* monoclinic AsInNa (space group C2/m, monoclinic), (001) plane strained biaxially by +1%: BLYP computed band gap Eg 0.0 eV
* tetragonal Ta4VW5 (space group P4/mmm, tetragonal): PBEsol+DMFT computed band gap Eg 0.0 eV
* Ga2Al2AsSb3 (space group Fmm2), Amm2 order: PBEsol computed band gap Eg 0.3 eV
* CrAl12 (space group Im-3), on the lattice of CrPd12: HSE06 computed band gap Eg 0.0 eV
* orthorhombic GePt6Si2 (space group Fmmm, orthorhombic), +1.6% biaxial strain parallel to (001), zero out-of-plane strain: rSCAN computed band gap Eg 0.0 eV
* monoclinic Ga2S3 (space group Cm, monoclinic), uniaxial strain ∥ [001]: +0.8%: HSE06 computed band gap Eg 2.6 eV [experiment: unstrained Ga2S3 (Cc): band gap = 2.8 eV]
* tetragonal CdPb4S3Se2 (space group I4/mmm, tetragonal), at the lattice parameters of MgPb4S3Se2: HSE06 computed band gap Eg 1.2 eV
* tetragonal FePt9Ti2 (space group P4/mmm, tetragonal): HSE06 (remark: not the ground state) computed band gap Eg 0.0 eV
* monoclinic S4SnTe (space group P2/m, monoclinic), applied [100]–[010] shear of +3%: DD-PBE0 computed band gap Eg 1.1 eV
* L12 Pd3Ti (space group Pm-3m, cubic), (111) plane strained biaxially by -2.4%: r2SCAN computed band gap Eg 0.0 eV
* monoclinic S6TaW2 (space group Cm, monoclinic): rev-vdW-DF2 computed band gap Eg 0.0 eV
* tetragonal Ag3K2LiO8V2 (space group P-4, tetragonal): HSE06 computed band gap Eg 3.2 eV
* tetragonal AgAl4Ni3 (space group P-4m2, tetragonal), uniaxial strain ∥ [001]: -0.8%: SCAN+rVV10 computed band gap Eg 0.0 eV
* cubic C3MnN3Rb (space group Fm-3m, cubic): MN15-L computed band gap Eg 0.0 eV
* trigonal GdLi3Sb2 (space group P-3m1, trigonal): PBEsol+SOC computed band gap Eg 0.0 eV
* rhombohedral Bi8Te3 (space group R-3m, rhombohedral): HSE06 computed band gap Eg 0.0 eV